First-principles data

| Formula | Symmetry | Functional | Unscreened plasma energy of free electrons [eV] | Least unscreened plasma energy over polarisations [eV] | Lowest plasmon [eV] | Sunlight absorbed by an opaque piece [%] | Daylight through a 10 nm film [%] | Width of hyperbolic range [eV] |
|---|---|---|---|---|---|---|---|---|
| LaCo₂GeB | I4mm | r²SCAN | 3.25 | 2.63 | 13.53 | 48 | 31 | 0.00 |